Compound & Space group & Case & Method & Work function φ [eV] \\
\hline
(110)-oriented tetragonal Ti1 Zn5 Zr4 surface & P4/mmm, tetragonal & 4.6 Å film & r2SCAN meta-GGA & 4.1 \\